Within r²SCAN, Al4CaFe (Pmma) is found to have a magnetic moment per atom of 0.0 μB per atom.